1. WMoSe4, sheet: PBEsol mean nearest-neighbour (NN) spacing 2.531 angstrom, geometric thickness (center to center of the outermost atoms) 3.750 angstrom, cell length a 3.245 angstrom, unit cell dimension b 5.885 angstrom, average distance from the Se site to its 3 nearest neighbors 2.556 angstrom
2. WNb (space group No. 65), with the lattice vectors of TaNb: PBEsol mean nearest-neighbour (NN) spacing 2.836 angstrom, average distance from the W site to its 8 nearest neighbors 2.839 angstrom
3. ZrW2Mo (space group No. 10), shear strain of +3% between the [001] and [010] directions: PBE mean nearest-neighbour (NN) spacing 2.753 angstrom, shortest Zr–X distance (X in the first shell) 2.780 angstrom, maximum distance from Zr to its first-shell neighbors 2.866 angstrom
4. GeZrO4 (space group No. 11), with the lattice vectors of HfZrO4: PBE mean nearest-neighbour (NN) spacing 1.882 angstrom, average distance from the Ge site to its 4 nearest neighbors 1.853 angstrom
5. Fe5Co4Pd (space group No. 123), ε_biax = +1% in the (001) plane, all other strains zero: PBEsol mean nearest-neighbour (NN) spacing 2.454 angstrom, shortest Pd–X distance (X in the first shell) 2.662 angstrom, maximum distance from Pd to its first-shell neighbors 2.781 angstrom
6. C2Si3 (space group No. 8), uniaxially strained by -3.6% along [100], zero transverse strain: PBEsol mean nearest-neighbour (NN) spacing 1.808 angstrom, shortest C–X distance (X in the first shell) 1.548 angstrom, maximum distance from C to its first-shell neighbors 1.913 angstrom
7. HfCd3 (space group I4/mmm), on the lattice of HfAl3: r2SCAN mean nearest-neighbour (NN) spacing 2.810 angstrom, average distance from the Cd site to its 12 nearest neighbors 2.879 angstrom
8. Ti3Ta3C4N2 (space group No. 99), shear strain of +2.4% between the [110] and [001] directions: PBE mean nearest-neighbour (NN) spacing 2.177 angstrom, shortest Ti–X distance (X in the first shell) 2.163 angstrom, maximum distance from Ti to its first-shell neighbors 2.199 angstrom
9. InGa7PAs7 (space group No. 8), ε_biax = +3% in the (001) plane, all other strains zero: PBE mean nearest-neighbour (NN) spacing 2.512 angstrom, shortest P–X distance (X in the first shell) 2.439 angstrom, maximum distance from P to its first-shell neighbors 2.511 angstrom
10. Mo2Ir2NiSi4 (space group No. 156), with the lattice vectors of Mo2Co2NiSi4: PBEsol mean nearest-neighbour (NN) spacing 2.290 angstrom, average distance from the Ir site to its 8 nearest neighbors 2.388 angstrom
11. NaTmO2 (space group No. 141), ε_biax = +3% in the (001) plane, all other strains zero: PBE mean nearest-neighbour (NN) spacing 2.306 angstrom, shortest Tm–X distance (X in the first shell) 2.281 angstrom, maximum distance from Tm to its first-shell neighbors 2.379 angstrom
12. Y2HfSiO7 (space group No. 8), with the lattice vectors of Y2HfTiO7: PBEsol mean nearest-neighbour (NN) spacing 1.877 angstrom, average distance from the Si site to its 4 nearest neighbors 1.674 angstrom
13. calcite-type GaBO3, ε_biax = +3% in the (0001) plane, all other strains zero: PBEsol mean nearest-neighbour (NN) spacing 1.528 angstrom, shortest O–X distance (X in the first shell) 1.398 angstrom, maximum distance from O to its first-shell neighbors 1.398 angstrom
14. FeWN2 (space group No. 187), shear strain of +0.75% between the [11-20] and [0001] directions: PBEsol mean nearest-neighbour (NN) spacing 2.105 angstrom, shortest N–X distance (X in the first shell) 2.104 angstrom, maximum distance from N to its first-shell neighbors 2.129 angstrom
15. Ga2Al4PAs5 (space group No. 156), shear strain of +2.4% between the [0001] and [1-100] directions: PBEsol mean nearest-neighbour (NN) spacing 2.428 angstrom, shortest P–X distance (X in the first shell) 2.381 angstrom, maximum distance from P to its first-shell neighbors 2.414 angstrom
16. Al4HfZrC5 (space group R3m), +1.5% uniaxial strain along [11-20], other dimensions held: PBE mean nearest-neighbour (NN) spacing 2.096 angstrom, shortest C–X distance (X in the first shell) 1.953 angstrom, maximum distance from C to its first-shell neighbors 2.400 angstrom
17. CdI2-type MgI2 (space group P-3m1), +2.4% biaxial strain in the (0001) plane, other dimensions held: PBE+D3(BJ) mean nearest-neighbour (NN) spacing 2.941 angstrom, shortest I–X distance (X in the first shell) 2.941 angstrom, maximum distance from I to its first-shell neighbors 2.941 angstrom
18. ZrTiSe4, two-dimensional structure, biaxial in-plane strain ε = +2%: PBEsol mean nearest-neighbour (NN) spacing 2.587 angstrom, geometric thickness (center to center of the outermost atoms) 3.130 angstrom, shortest Se–X distance (X in the first shell) 2.568 angstrom, maximum distance from Se to its first-shell neighbors 2.667 angstrom
19. Cs2HgCl4 (space group No. 4), ε_biax = +1.6% in the (010) plane, all other strains zero: PBEsol mean nearest-neighbour (NN) spacing 2.776 angstrom, shortest Cs–X distance (X in the first shell) 3.420 angstrom, maximum distance from Cs to its first-shell neighbors 4.373 angstrom
20. hexagonal Na3P (space group P63/mmc), on the lattice of Na3As: PBEsol mean nearest-neighbour (NN) spacing 2.931 angstrom, average distance from the P site to its 11 nearest neighbors 3.127 angstrom
21. MoWTe4, two-dimensional structure, biaxial in-plane strain ε = -1.5%: LDA mean nearest-neighbour (NN) spacing 2.688 angstrom, geometric thickness (center to center of the outermost atoms) 3.650 angstrom, shortest W–X distance (X in the first shell) 2.691 angstrom, maximum distance from W to its first-shell neighbors 2.693 angstrom
22. TiSnZrSe6 (space group No. 8), with the lattice vectors of TiSnPtSe6: PBE+D3(BJ) mean nearest-neighbour (NN) spacing 2.592 angstrom, average distance from the Zr site to its 6 nearest neighbors 2.657 angstrom
23. GeSiO4 (space group No. 20), -1% [001] uniaxial strain: PBE (remark: doubtful) mean nearest-neighbour (NN) spacing 1.655 angstrom
24. FeB (space group No. 62), ε_biax = +2% in the (010) plane, all other strains zero: PBEsol mean nearest-neighbour (NN) spacing 1.970 angstrom, shortest Fe–X distance (X in the first shell) 2.141 angstrom, maximum distance from Fe to its first-shell neighbors 2.169 angstrom
25. FeCo4 (space group No. 139), uniaxially strained by +2% along [100], zero transverse strain: PBEsol mean nearest-neighbour (NN) spacing 2.434 angstrom, shortest Co–X distance (X in the first shell) 2.429 angstrom, maximum distance from Co to its first-shell neighbors 2.525 angstrom
26. Cr2FeRuN (space group No. 123), ε_biax = +2% in the (110) plane, all other strains zero: PBEsol mean nearest-neighbour (NN) spacing 2.040 angstrom, shortest N–X distance (X in the first shell) 1.866 angstrom, maximum distance from N to its first-shell neighbors 1.902 angstrom
27. TiFePd3Ni3 (space group No. 115), with the lattice vectors of MnFePd3Ni3: PBEsol mean nearest-neighbour (NN) spacing 2.556 angstrom, average distance from the Ti site to its 12 nearest neighbors 2.652 angstrom
28. Pt2CuAl6 (space group No. 139), ε_biax = +1.5% in the (001) plane, all other strains zero: PBE mean nearest-neighbour (NN) spacing 2.570 angstrom, shortest Cu–X distance (X in the first shell) 2.554 angstrom, maximum distance from Cu to its first-shell neighbors 2.554 angstrom
29. BiScO3 (space group No. 221), with the lattice vectors of BiRuO3: PBEsol mean nearest-neighbour (NN) spacing 2.124 angstrom, average distance from the Sc site to its 6 nearest neighbors 1.961 angstrom
30. BaSrZr2O6 (space group No. 25), uniaxially strained by +3% along [001], zero transverse strain: PBEsol mean nearest-neighbour (NN) spacing 2.194 angstrom, shortest O–X distance (X in the first shell) 2.029 angstrom, maximum distance from O to its first-shell neighbors 2.270 angstrom
31. ZrWSn2S4 (space group No. 187), ε_biax = +2.25% in the (0001) plane, all other strains zero: rev-vdW-DF2 mean nearest-neighbour (NN) spacing 2.545 angstrom, shortest Zr–X distance (X in the first shell) 2.567 angstrom, maximum distance from Zr to its first-shell neighbors 2.567 angstrom
32. Pb2ZrTiO6 (space group No. 99), ε_biax = +2.4% in the (001) plane, all other strains zero: PBEsol mean nearest-neighbour (NN) spacing 2.078 angstrom, shortest Ti–X distance (X in the first shell) 1.762 angstrom, maximum distance from Ti to its first-shell neighbors 1.762 angstrom